Calculated properties

When the elementary step SiI2N(CH3)2* + * → N(CH3)2* + SiI2* on Si-terminated NbSi2(10-12) is calculated with rev-vdW-DF2, the N-Si distance in the transition state (breaking bond) is 2.74 Å, the magnitude of the transition state's imaginary frequency (rigid slab) is 136 cm-1, the net Bader charge on the adsorbate in the transition state is -0.89 e and the zero-point correction to the forward barrier is -0.04 eV. We ran rev-vdW-DF2 on SiN(CH3)2* + H* → HN(CH3)2* + Si* on the silicon-terminated (110) surface of Mo3Si and found that its N-Si distance in the transition state (breaking bond) is 3.33 Å, its N-H distance in the transition state (forming bond) is 1.58 Å, its magnitude of the transition state's imaginary frequency (rigid slab) is 1209 cm-1, its net Bader charge on the adsorbate in the transition state is -0.74 e and its zero-point correction to the forward barrier is -0.12 eV. We ran rev-vdW-DF2 on SiIN(C(CH3)(NCH(CH3)2))(CH(CH3)2)* → iPr-amd* + SiI* on the Ni/Si-terminated NiSi(111) surface (iPr-amd: N,N'-diisopropylacetamidinate) (remark: the saddle has no imaginary mode on a rigid slab; the saddle is mainly another motion than the bond's breaking) and found that its N-Si distance in the transition state (breaking bond) is 1.99 Å, its net Bader charge on the adsorbate in the transition state is -0.55 e and its zero-point correction to the forward barrier is 0.03 eV. When the fragmentation of surface-bound SiIN(C(CH3)(NCH3))(CH3) into SiI and N,N'-dimethylacetamidinate (Me-amd) adsorbates on δ-Ni2Si(100) with nickel termination (lattice constants b < a < c) (Me-amd: N,N'-dimethylacetamidinate) is calculated with rev-vdW-DF2, the N-Si distance in the transition state (breaking bond) is 2.83 Å, the magnitude of the transition state's imaginary frequency (rigid slab) is 123 cm-1, the net Bader charge on the adsorbate in the transition state is -0.08 e and the zero-point correction to the forward barrier is -0.02 eV. We ran rev-vdW-DF2 on decomposition of adsorbed SiHN(CH3)2 to adsorbed N(CH3)2 and adsorbed SiH on Co/Si-terminated CoSi(100) and found that its N-Si distance in the transition state (breaking bond) is 3.19 Å, its magnitude of the transition state's imaginary frequency (rigid slab) is 96 cm-1, its net Bader charge on the adsorbate in the transition state is -0.40 e and its zero-point correction to the forward barrier is -0.05 eV. We ran rev-vdW-DF2 on SiCl2N(CH3)2* dissociation to N(CH3)2* and SiCl2* on the silicon-terminated (021) surface of C49-phase TiSi2 (a < c < b setting) (remark: the barrier may be too low, as DFT didn't follow the whole path) and found that its N-Si distance in the transition state (breaking bond) is 2.85 Å, its magnitude of the transition state's imaginary frequency (rigid slab) is 74 cm-1, its net Bader charge on the adsorbate in the transition state is -0.89 e and its zero-point correction to the forward barrier is -0.05 eV. We ran rev-vdW-DF2 on the decomposition of adsorbed SiH2N(C(CH3)(NCH3))(CH3) to adsorbed N,N'-dimethylacetamidinate and adsorbed SiH2 over Si-terminated CoSi2(111) (Me-amd: N,N'-dimethylacetamidinate) and found that its N-Si distance in the transition state (breaking bond) is 2.33 Å, its magnitude of the transition state's imaginary frequency (rigid slab) is 138 cm-1, its net Bader charge on the adsorbate in the transition state is -0.36 e and its zero-point correction to the forward barrier is -0.02 eV. We ran rev-vdW-DF2 on the dissociation of adsorbed SiN(CH3)2 into adsorbed N(CH3)2 and Si on Mo(111) and found that its N-Si distance in the transition state (breaking bond) is 2.45 Å, its magnitude of the transition state's imaginary frequency (rigid slab) is 214 cm-1, its net Bader charge on the adsorbate in the transition state is -0.68 e and its zero-point correction to the forward barrier is -0.05 eV.